Simulation summary

MgZnO2 (Cm)
functional: LDA
remark: doubtful: it includes the strain energy of another functional's geometry
E_form: -2.34 eV per atom

LaAgGa2 (R-3m)
functional: HSE06
E_form: -0.52 eV per atom

Ag4Au2TaNbSe4S4 (Pmm2)
functional: PET-MAD-S 1.6 (machine-learned potential)
E_form: -0.50 eV per atom

CaAs2O6 (C2/m)
functional: PBEsol
E_form: -1.68 eV per atom

Ni4CuAgAl6 (C2/m)
functional: LDA
remark: doubtful: it includes the strain energy of another functional's geometry
E_form: -0.48 eV per atom

Cs2Pb2BrCl5 (Cm)
functional: PET-OMat-S (machine-learned potential)
E_form: -1.66 eV per atom

KNaSnF6 (P312)
functional: SevenNet-0 (machine-learned potential)
E_form: -2.71 eV per atom

Sr2CaSbBr2Cl (P4/mmm)
functional: r2SCAN
E_form: -2.11 eV per atom

cubic cesium hexabromohafnate
functional: r2SCAN
E_form: -2.06 eV per atom
measured: formation enthalpy -1793 kJ/mol (298 K)

Ni4Cu3 (R3)
functional: rMS-RPBEl
remark: doubtful: it includes the strain energy of another functional's geometry
E_form: 0.04 eV per atom

Cu3Rh (P63/mmc)
functional: r2SCAN
E_form: 0.04 eV per atom

W2IrNi (Pmmm)
functional: HSE06
remark: doubtful: it includes the strain energy of another functional's geometry
E_form: -0.07 eV per atom

NbNi2 (P6/mmm)
functional: HSE06
remark: doubtful: it includes the strain energy of another functional's geometry
E_form: -0.05 eV per atom

MoGeSi (Cmmm)
functional: LDA
E_form: -0.39 eV per atom

Ru3Mo3N4 (P4mm)
functional: PBEsol
E_form: 0.12 eV per atom

CaIr2C2 (Fddd)
functional: MACE-MPA-0 (machine-learned potential)
E_form: -0.01 eV per atom

Li4Sr3SnGeN6 (Cm)
functional: r²SCAN+rVV10
remark: doubtful: it includes the strain energy of another functional's geometry
E_form: -0.73 eV per atom

SrMg2H6 (P-31m)
functional: PET-MAD-S 1.6 (machine-learned potential)
E_form: -0.35 eV per atom

trilithium nitride (Pm-3m)
functional: HSE06
E_form: -0.37 eV per atom
measured: Li3N (P6/mmm): formation enthalpy -39.42 kcal/mol (298.15 K, weighted mean of two determinations, solution calorimetry)

CaCd2ZnO4 (Imma)
functional: PBEsol
E_form: -1.60 eV per atom

PbHg2S3 (Cc)
functional: LDA
remark: doubtful: it includes the strain energy of another functional's geometry
E_form: -0.44 eV per atom

FeCo2Pb (Fm-3m)
functional: LDA
E_form: 0.36 eV per atom

Mg2Cd3S3Se2 (R3m)
functional: PBEsol
E_form: -0.90 eV per atom

AgBO2 (I-42d)
functional: RPA@r²SCAN
E_form: -1.57 eV per atom